Calculated properties

Calculations on nickel atoms randomly occupying tungsten lattice sites in wolfram (Im-3m, #229) (3.0 per 100 lattice sites) with PBEsol yield a typical Ni–Ni nearest-neighbor distance of 5.32 Å, a typical separation of Ni from its nearest W neighbour of 2.69 Å and a typical W–W nearest-neighbor distance of 2.70 Å.